Calculated properties

Crystal, Space group, System, Method, Remark, Result
Ir(CO)3 adsorbed on Ir(111) precovered with 6.2 CH3C per nm², -, 1.61 nm² cell, rev-vdW-DF2, this method missed its lab check on clean surfaces; the clean surface's cell may differ in width, "E_ads − E_ads(clean surface), positive if weaker 0.71 eV"
monoclinic ZrO2, P21/c, "Ta on Zr's site next to Y on Zr's site, charge +1, spin 1/2, about C1 symmetry, nucleus: Zr with 7 O at 2.03 to 2.34 Å, 2.17 Å from the atom with the most spin", PBEsol on HSE06 geometries, -, quadrupole interaction constant eQV_zz/h for zirconium-91 19.9 MHz; spin density integrated over the atom's Voronoi cell -0.012 electrons
"adsorbed O atom on O-precovered Mo(321), precoverage 7.8 × 10¹⁴ cm⁻²", -, periodic surface cell of 1.67 square nanometres, RPBE//rev-vdW-DF2, "the same calculation in rev-vdW-DF2 missed its lab check on clean surfaces; the layer rearranges into a higher form than its reference, and a lower one may exist", energy of formation from H2O(g) and H2(g) -0.98 eV
molybdite (molybdenum trioxide), -, Al in an interstitial position, HSE06, a lower state may be missing; this method missed its lab check, most positive stable charge 3 e; lowest stable charge state 0.00 e
amorphous InGaZnO4 quenched at 3 K/ps, -, "O atom (bonded to 1 In, 1 Ga and 1 Zn; 2.02 Å from the defect) at interstitial H (charge +1; as a hydroxyl; nearest metals Ga at 2.4 Å, Zn at 2.5 Å, In at 2.6 Å, In at 3.1 Å and Zn at 3.1 Å)", r2SCAN, such values missed their lab check; a learned potential made the glass, C_Q(¹⁷O) 5.09 MHz; asymmetry η_Q of the quadrupole coupling tensor 0.28
Ti/V(110) (single adatom), -, -, transition-state theory on PBEsol, the same calculation in r2SCAN+rVV10 missed its lab check on barriers, k_hop per path along the easiest direction (T = 25 °C) 6.2e+10 s⁻¹; k_hop per path along the easiest direction (T = 100 °C) 1.4e+11 s⁻¹
thermal ALD of Rh on Rh(211) using Rh(hfac)(CO)2 followed by H2, -, "doses: 10 Pa for 2 s then 100 Pa for 10 s, with 5 s purges, hfac: hexafluoroacetylacetonate", a mean-field microkinetic model on RPBE//rev-vdW-DF2 (worse than guessing on published processes), "this model missed its lab check; every site acts as a step edge in the model; the precursor already loosens a ligand as it lands; the model has no sink for the precursor's carbon, so any that stays limits growth; near this end, the cycles swing, perhaps falsely, and their mean is taken", ALD window start temperature (temperature scan 50 to 400 °C) 125 °C
orthorhombic (Pca2_1) Hf0.5Zr0.5O2(001) ferroelectric capacitor with Mo(110) electrodes at zero bias, -, "8 cation planes thick, ordered alloy, bcc Mo strained to fit the film, abrupt single-domain model, polarization counted from cubic fluorite, with Ti in place of the metal of the electrode's first plane at its top interface, at the bottom electrode", TASK on r2SCAN+rVV10 geometries, "the same calculation in r2SCAN+rVV10 missed its lab check; a band edge is near the Fermi level in r2SCAN+rVV10, so carriers may spill into the film; electrons in the film probably pin an interface's barrier; includes any change in the interface's bonding", Δφ_Bn on switching P from pointing toward the electrode to pointing away from it -0.19 eV
anatase (titanium dioxide), -, "Cr-on-Ti substitution, charge 0, spin 1, about C2v symmetry, nucleus: Cr with 6 O at 1.77 to 2.06 Å, part of the defect and with the most spin", HSE06, -, spin density integrated over the atom's Voronoi cell 2.003 electrons; s-orbital spin population in the atom's PAW sphere 0.017 electrons; spin-up minus spin-down p occupation in the atom's PAW sphere 0.021 electrons; d-projected spin magnetization within the atom's PAW sphere 1.989 electrons
"amorphous multicomponent oxide with In, Ga and Zn cations in a mole ratio of 2:3:1", -, "O atom (bonded to 1 In and 3 Ga; 2.93 Å from the defect) at interstitial H (charge -1; as H on metal; nearest metals Ga at 1.7 Å, In at 2.2 Å, Ga at 2.8 Å, Zn at 2.9 Å and In at 3.0 Å)", LAK on r2SCAN geometries, such values missed their lab check; a learned potential made the glass; usually not the lowest form at this charge; includes a lasting rearrangement of the glass, C_Q(¹⁷O) -2.54 MHz
H-terminated Si(001)-(2×1), -, "reaction GeH3SiH3(g) + H* → SiH3* + GeH4(g) (exchange with a surface group; the molecule's Si atom gives one of its own H atoms to the leaving group, and takes the surface's) at a surface Si atom, computational cell spanning 2.36 nm^2", rev-vdW-DF2//r2SCAN+rVV10, not checked against measurements; a lower path may exist, "E(TS) − E(adsorbed reactants) 1.90 eV; transition-state energy relative to the separated reactants 1.52 eV; reverse barrier height measured from the adsorbed product state 1.86 eV; overall activation energy (maximum energy increase from any state to any later state, including desorption) 1.90 eV"
adsorbate-free CoSi2(111) cut to expose an intact Si-Co-Si sandwich layer, -, "I atom (bonded to Co and Si of the surface) of reacted HfI4 (split into HfI3 (on Co and Si) and I (on Co and Si)), coverage = 0.91/nm2", RPBE ΔSCF on r2SCAN+rVV10 geometries, "its lab check passed, but had no case like this; other products may be lower", "I 3d5/2 core-level binding energy (CLBE, Fermi-level reference, aligned to one measured peak) 619.35 eV"